Computed values

Calculations on HfSSe in P3m1, no. 156 (uniaxial [11-20] strain of +2%, laterally clamped) with PET-OMAD-S+D3(BJ) (machine-learned potential) yield a lowest optical phonon frequency at Γ (imaginary shown as negative) of 110.7 cm^-1. Calculations on MnCo4Ni3 in P-4m2 (+1.5% biaxial strain in the (100) plane) with MEAM (force field) yield a volume per atom of 11.3 Å³/atom. Calculations on BiNiO3 in R3c, no. 161 (without spin polarization) with RPBE yield a volume per atom of 12.1 Å³/atom. Calculations on MgNb2O9Pb3 in P-3m1, no. 164 with r²SCAN yield a directionally averaged hole effective mass (harmonic mean) of 0.489 m₀. Calculations on Fe2NiRu in P2/m, no. 10 with PBEsol yield a density of electronic states g(E) within roughly 0.2 eV on either side of the Fermi level of 1.342 states/eV per atom, a mean magnitude of the group velocity on the Fermi surface of 2.475 10⁵ m/s and a maximum spin magnetic moment on a single atom of 2.293 μB. With PBE0@PBE, we obtain for ordered W0.5Mo0.5O3 in P4mm, no. 99 (P = 3 GPa) a computed VBM–CBM gap of 2.42 eV. Calculations on ordered Sc0.875In0.125N in P2/m, no. 10 (P = 12 GPa) with PBEsol (remark: doubtful: the gap is so narrow that the bands may be inverted) yield a directionally averaged hole effective mass (harmonic mean) of 0.418 m₀. With GFN1-xTB (tight binding), we obtain for Al4As5Ga2N in P3m1, no. 156 (remark: doubtful: the cell is unstable against strain in DFT) a Voigt–Reuss–Hill shear modulus of 26.83 GPa, a Young's modulus E in the Hill approximation of 71.06 GPa, an elastic stiffness constant C11 of 106.3 GPa, an elastic stiffness constant C12 of 54.85 GPa, an elastic stiffness constant C13 of 38.51 GPa and an elastic stiffness constant C33 of 130.3 GPa. With MACE-MPA-0 (machine-learned potential), we obtain for B5InP2Sb4 in P3m1, no. 156 a B_0 of 110 GPa. With r2SCAN+D4, we obtain for trigonal Te in P3121 a lowest optical phonon frequency at Γ (imaginary shown as negative) of 86.97 cm^-1. Calculations on In3P2Sb in P3m1, no. 156 with PBE+D3(BJ) yield a formation energy from the elements of -0.11 eV per atom. Calculations on Cu3In2AlO6 in C2/m (+3% uniaxial strain along [001]) with PBE yield a volume per atom of 12.9 Å³/atom. Calculations on ordered Sn0.1Si0.4Ge0.5 in R3m, no. 160 (+0.8% [0001] uniaxial strain) with PBEsol yield a lattice parameter along the a axis of 3.984 Å, a cell parameter along the c axis of 49.49 Å, a mass density of 4.351 g/cc, an avg. NN distance r_NN of 2.423 Å, a shortest Sn–neighbor distance in the first coordination shell of 2.546 Å and a longest Sn–neighbour distance in the first coordination sphere of 2.649 Å. Calculations on As8B5Sb3 in Pm, no. 6 with r²SCAN yield a formation energy from the elements of 0.21 eV per atom. With PBEsol, we obtain for TiW in Pm-3m, no. 221 (under biaxial strain of -1% in the (001) plane) a density of electronic states g(E) within roughly 0.2 eV on either side of the Fermi level of 1.603 states/eV per atom, a mean magnitude of the group velocity on the Fermi surface of 4.588 10⁵ m/s, a ΔE vs. the undeformed cell of 2.135 meV/atom and a ⟨σ_∥⟩ (tension positive) of -1.707 GPa. In experiments on Fe2MnO4 (Fd-3m), the ordered moment is 4.6 μB (spinel, powder, for Mn, 4.2 K, mean over tetrahedral A site, about 81% Mn, rest Fe, neutron diffraction). With WC, we obtain for Fe2MnO4 in Fd-3m, no. 227 a density of electronic states g(E) within roughly 0.4 eV on either side of the Fermi level of 0.721 states/eV per atom, a degree of spin polarisation around E_F of -68.87 % and a maximum spin magnetic moment on a single atom of 3.764 μB. Calculations on CoPd in Pm-3m with PBE yield a formation energy from the elements of 0.19 eV per atom. With GW (G0W0 from PBE), we obtain for ordered WS1.5Se0.5 in P3m1, no. 156 (under biaxial strain of -1.2% in the (0001) plane) a computed VBM–CBM gap of 1.28 eV. Calculations on ordered Cs0.5K0.5Cl in R-3m, no. 166 (under biaxial strain of -0.5% in the (0001) plane) with GW (G0W0 from PBE) yield a computed VBM–CBM gap of 7.69 eV. Calculations on a 2D sheet of HfSe4Ta (under an in-plane biaxial strain of +2%) with PBE yield a work function Φ of 4.90 eV. With SevenNet-0 (machine-learned potential), we obtain for HfNbO6Sr2 in I4/m, no. 87 a lowest optical phonon frequency at Γ (imaginary shown as negative) of -39.23 cm^-1. With HSE06, we obtain for GaN2Y in P3m1, no. 156 (under biaxial strain of +2.4% in the (0001) plane) a computed direct gap E_g,dir of 1.753 eV. With HSE06, we obtain for NaAsSeTe in P3m1 a computed VBM–CBM gap of 0.85 eV. Calculations on Ni2RuSi6 in P-3m1, no. 164 (under biaxial strain of +0.8% in the (0001) plane) with PBEsol yield a density of electronic states g(E) within roughly 0.2 eV on either side of the Fermi level of 0.263 states/eV per atom and a ⟨σ_∥⟩ (tension positive) of 2.262 GPa. With PBEsol, we obtain for ordered In0.25Ga0.375Al0.375N in Pm, no. 6 (under biaxial strain of +0.5% in the (100) plane) a volume per atom of 12.0 Å³/atom. With PW91, we obtain for rock-salt ZrN in Fm-3m (remark: without LO-TO splitting) a maximum zone-center phonon frequency (no LO-TO splitting) of 477 cm^-1. Calculations on GePdSiV in Pm, no. 6 (same cell size and shape as PdNiGeSi) with PBE yield a density of electronic states g(E) within roughly 0.2 eV on either side of the Fermi level of 0.591 states/eV per atom. With PBEsol, we obtain for F4GaNa in R-3m, no. 166 a volume per atom of 11.2 Å³/atom. With PW91, we obtain for Hf2ZrTiO8 in C222 (remark: doubtful: it includes the strain energy of another functional's geometry) a formation energy from the elements of -3.48 eV per atom. When HfO2 (P21/c) is measured, the formation enthalpy is -1144.7 kJ/mol, or -3.9547 eV/atom (monoclinic, 298 K). Calculations on monoclinic HfO2 with LDA (remark: doubtful: it includes the strain energy of another functional's geometry) yield a formation energy from the elements of -3.89 eV per atom. Calculations on HfZrGe2O8 in I-4 (-3% biaxial strain in the (001) plane) with PBE yield a computed direct gap E_g,dir of 4.505 eV. Calculations on fct CoPt with LDA yield a lowest optical phonon frequency at Γ (imaginary shown as negative) of 173.5 cm^-1.